Computed values

formula, case, method, remark, result
(0001) surface of α-quartz SiO₂ bearing 9.7 geminal silanols per nm², "one impact of a neutral 25 eV Ar atom, along the surface normal, projectile path 1.53 Å from O at the top and 1.77 Å from H 0.1 Å down from the top, 0 K slab, depths from the highest atom of the host, negative above it", r2SCAN molecular dynamics, "the total energy wasn't well conserved; one trajectory, not a mean", lattice kinetic energy of the slab at time 1.2 fs 0.00 eV; lattice kinetic energy of the slab at time 7.1 fs 0.00 eV; lattice kinetic energy of the slab at time 13 fs 0.03 eV; lattice kinetic energy of the slab at time 19 fs 0.53 eV; lattice kinetic energy of the slab at time 25.3 fs 2.52 eV; lattice kinetic energy of the slab at time 32.4 fs 5.16 eV
bare TiN(100) slab, "one impact of a neutral 25 eV O atom, impinging along the normal, 0.1 Å from the highest Ti atom, its line 0.10 Å from an Ti 0.2 Å down and 0.10 Å from an N 2.2 Å down, 0 K slab, depth counted downward from the host's highest atom, negative above it", r2SCAN molecular dynamics, "the pseudopotentials make the closest collision's repulsion too high; one trajectory, not a mean", lattice kinetic energy of the slab at time 23.7 fs 9.94 eV; lattice kinetic energy of the slab at time 65.3 fs 6.73 eV; lattice kinetic energy of the slab at time 148.9 fs 6.42 eV
amorphous Al₂O₃ (bare surface), "one impact of a neutral 15 eV Ar atom, normal incidence (polar angle 0°), impact parameter 0.1 Å to the highest atom (O), 0.10 Å to top O and 1.49 Å to Al 0.5 Å below the top, slab temperature 0 K, depths below the host's topmost atom, negative above", r2SCAN molecular dynamics, "the total energy wasn't well conserved; one trajectory, not a mean; a learned potential made the glass", lattice kinetic energy of the slab at time 348.9 fs 4.23 eV
β-Si₃N₄(0001) with a density of 6.0 nm⁻² F and 6.0 nm⁻² NH, "one impact of a neutral 25 eV Ar atom, vertical incidence, aimed 0.1 Å from the highest Si, line passing 0.93 Å from an F at z = +1.1 Å and 0.10 Å from an Si at z = −0.1 Å (z up from the top), slab 0 K, depth below the host's top atom, negative above", r2SCAN molecular dynamics, "one trajectory, not a mean", lattice kinetic energy of the slab at time 42.8 fs 8.08 eV; lattice kinetic energy of the slab at time 66.8 fs 7.07 eV; lattice kinetic energy of the slab at time 84.8 fs 7.10 eV; lattice kinetic energy of the slab at time 101.3 fs 7.67 eV; lattice kinetic energy of the slab at time 117.8 fs 8.48 eV; lattice kinetic energy of the slab at time 134.3 fs 9.58 eV
bare silicon (100) with p(2×2) dimer buckling, "one impact of a neutral 35 eV Ar atom, polar angle 0°, aim offset 0.1 Å from the middle of the largest open gap between the top atoms, incoming line 2.00 Å from Si (1.4 Å below top) and 0.10 Å from Si (2.7 Å below top), 0 K substrate, depths below the host's highest atom, negative above it", r2SCAN molecular dynamics, "one trajectory, not a mean", lattice kinetic energy of the slab at time 693.2 fs 2.32 eV
adsorbate-free monoclinic HfO₂(1̄11), "one impact of a neutral 25 eV Ar atom, polar angle 75° from the surface normal, flight line 1.67 Å from Hf 0.9 Å down from the top and 1.94 Å from O 0.4 Å down from the top, slab temperature 0 K, depth = distance below the highest host atom, negative if above", r2SCAN molecular dynamics, "the total energy wasn't well conserved; one trajectory, not a mean", lattice kinetic energy of the slab at time 170.4 fs 0.96 eV; lattice kinetic energy of the slab at time 211 fs 0.89 eV
bare Ru(0001) slab, "one impact of a neutral 25 eV Ar atom, normal incidence, impact parameters 0.77 Å to top-layer Ru and 1.30 Å to Ru at depth 2.0 Å, slab at 0 K, depth measured from the topmost host atom, positive inward", r2SCAN molecular dynamics, "one trajectory, not a mean", lattice kinetic energy of the slab at time 1.2 fs 0.00 eV; lattice kinetic energy of the slab at time 7.1 fs 0.00 eV; lattice kinetic energy of the slab at time 13 fs 0.00 eV; lattice kinetic energy of the slab at time 19 fs 0.01 eV; lattice kinetic energy of the slab at time 25.5 fs 0.46 eV; lattice kinetic energy of the slab at time 28.6 fs 2.57 eV
bare Cu(111), "one impact of a neutral 50 eV Ar atom, incident at 30° from the normal, on a line that passes 0.44 Å from Cu at the top and 1.77 Å from Cu at the top, slab at 0 K, depths below the host's highest atom, negative above it", r2SCAN molecular dynamics, "one trajectory, not a mean", lattice kinetic energy of the slab at time 130.2 fs 10.76 eV; lattice kinetic energy of the slab at time 213.9 fs 9.38 eV